Simulation summary

* 4H-SiC, platinum incorporated on the silicon sublattice, 4H polytype, charge -2, spin 1, on the hexagonal site of Si, about C3v symmetry, nucleus: Si with 4 C at 1.82 to 1.91 Å, 3.1 Å from the atom with the most spin, mean of 3 alike: r²SCAN on HSE06 geometries (remark: the ground state is unsure; the isotropic part lacks core polarization) ²⁹Si isotropic hyperfine coupling constant 4.91 MHz, ²⁹Si dipolar hyperfine coupling T (A∥ = a_iso + 2T) -0.40 MHz